Simulation summary

1. reaction COH* → OH* + C* on Al/Cu-terminated η2-CuAl(001) (axes b < c < a): optB88-vdW//rev-vdW-DF2 (remark: not checked against measurements) reaction energy (each species adsorbed separately) -1.69 eV
2. Ni(CH2CHCH2)* dissociation to Ni* + CH2CHCH2* over Al-terminated Ni2Al3(10-11): RPBE//rev-vdW-DF2 (remark: this method puts whole depositions too far uphill) reaction energy (each species adsorbed separately) 0.15 eV
3. decomposition of SiI2CH3* into SiICH3* and I* over Si/Ti-terminated TiSi2(131) in the C54 phase (lattice constants ordered a < b < c): RPBE//rev-vdW-DF2 (remark: not checked against measurements) reaction energy (each species adsorbed separately) -0.36 eV
4. OH-terminated α-cristobalite SiO2(101) with 4.9 OH nm⁻² as single silanols, reaction O-Zr(NEtMe)3* + H → O-Zr(NEtMe)2(NMeCHMe)* + H2 (hydrogen abstraction by a radical; following O-H* + Zr(NEtMe)4 → O-Zr(NEtMe)3* + HNEtMe; the grafted Zr is bonded to one O and one OH of the surface), A_cell = 1.63 nm²: rev-vdW-DF2//r2SCAN+rVV10 (remark: not checked against measurements) reaction energy (from the separated reactants to the separated products) -0.96 eV, reaction energy (from the separated reactants to the adsorbed products, before desorption) -0.99 eV, desorption energy of the gaseous product 0.03 eV
5. reaction Ti(C6H6)2* → Ti(cyclo[CCHCHCHCHCH])(C6H6)* + H* on N/Ti-terminated TiN(100): optB88-vdW//rev-vdW-DF2 (remark: this method puts whole depositions too far uphill) reaction energy (each species adsorbed separately) -0.15 eV
6. reaction CH3C(CH2)C(CH3)CH3* → dmbd* + H* on Al/Ru-terminated RuAl(110), dmbd: 2,3-dimethylbutadiene: RPBE//rev-vdW-DF2 (remark: not checked against measurements) reaction energy (each species adsorbed separately) -0.42 eV
7. Ge(110):F with one F per top Ge, etch step (*Ge)(*GeF)2GeF + F(g) → (*GeF)2GeF2 + *Ge• (F• breaking the Ge-Ge back bond), 1.36 nm² slab cell: r2SCAN+rVV10 (remark: not checked against measurements) reaction energy (from the separated reactants to the product) -3.03 eV
8. reaction HfCpCl3* → Hf(cyclo[CCHCHCHCH])Cl3* + H* on Hf/N-terminated HfN(100): optB88-vdW//rev-vdW-DF2 (remark: this method puts whole depositions too far uphill) reaction energy (each species adsorbed separately) -0.85 eV
9. otherwise H-covered Ge(001)-2×1, reaction CH3* + H* → CH4(g) (recombinative desorption) at neighbouring atoms of two dimers in one row (Ge-CH3 and Sn-H), 2.56 nm² cell: HSE06-D3(BJ)//r2SCAN+rVV10 (remark: not checked against measurements) reaction energy (to the separated products) 0.91 eV, reaction energy (to the adsorbed products, before desorption) 0.70 eV, desorption energy of the gaseous product 0.21 eV
10. C2H5* → CH3* + CH2* on the Al/Cu-terminated θ-CuAl2(101) surface: RPBE//rev-vdW-DF2 (remark: not checked against measurements) reaction energy (each species adsorbed separately) 0.54 eV
11. step in which adsorbed CHCHCCHO and adsorbed O react to give adsorbed CHCHCCO and adsorbed OH on Rh(100): optB88-vdW//rev-vdW-DF2 (remark: not checked against measurements) reaction energy (each species adsorbed separately) 0.16 eV
12. Mo(CH2CHCH2)3(CH2CHCH)* → Mo(CH2CHCH2)3* + CH2CHCH* on Mo(110) precovered with 9.1 O atoms/nm², slab cell with a surface area of 1.75 nm²: rev-vdW-DF2 (remark: this method puts whole depositions too far uphill) reaction energy (each species adsorbed separately) -0.83 eV